Calculated properties

## isolated neutral Sc–Os atom pair, lowest-lying electronic state obtained
scalar-relativistic r²SCAN results
ΔE from the lowest to the next-lowest electronic configuration found at R = 0.3 Å: 0.37 eV
ΔE from the lowest to the next-lowest electronic configuration found at R = 0.35 Å: 0.67 eV
ΔE from the lowest to the next-lowest electronic configuration found at R = 0.4 Å: 0.81 eV
ΔE from the lowest to the next-lowest electronic configuration found at R = 0.45 Å: 0.71 eV
ΔE from the lowest to the next-lowest electronic configuration found at R = 0.5 Å: 0.26 eV
ΔE from the lowest to the next-lowest electronic configuration found at R = 0.6 Å: 0.29 eV